## rhombohedral N4Sc5 (space group R-3m)
r2SCAN results
formation enthalpy: -1.94 eV atom⁻¹

## orthorhombic GeTe3Y4(201) slab (space group Cmmm)
r2SCAN+rVV10 results
surface energy σ: 0.69 J/m2

## orthorhombic CaMg2Rh (space group Pnma)
r2SCAN results
formation enthalpy: -0.39 eV atom⁻¹

## cubic O12RaSr3Ti4 (space group Im-3m)
r2SCAN+rVV10 results
V/N: 12.2 Å³ per atom

## monoclinic BiCrSb14Te24 (space group Cm), gap: HSE06, wavelength: 589, thickness: 500
r2SCAN+rVV10 with independent particles and HSE06's gap, where absorption reaches 1 per μm results
remark: by direct transitions alone, 0.27 eV above the indirect gap
optical absorption edge taken at α = 1 μm⁻¹: 0.72 eV

## orthorhombic Hf2N4Zr (space group Cmcm)
r2SCAN results
mass per unit volume: 9.99 g/cc
decomposition energy (negative if stable): -5 meV/atom
cohesion energy: 7.22 eV atom⁻¹

## monoclinic As16In8Mg3Sn4V (space group Cm)
r2SCAN+rVV10 results
bulk modulus B: 58 GPa

## cubic Gd3MgO (space group Pm-3m)
r2SCAN results
formation enthalpy: -1.24 eV atom⁻¹